Calculated properties

Sn3GeSe4 [Cm], sheet, 2 layers
functional: LDA
remark: doubtful
ionization energy: 3.94 eV

Ca4PAsI2 [C2/m], (010) surface, 6.5 Å film
functional: LDA
ionization energy: 3.29 eV